Simulation summary

| compound | symmetry | method | remark | energy of mixing from SnO2 and SiO2 in the I-4 structure [meV/atom] |
|---|---|---|---|---|
| O8SiSn3 | #5 | vdW-DF-C09 | doubtful: it includes the strain energy of another functional's geometry | 3.830 |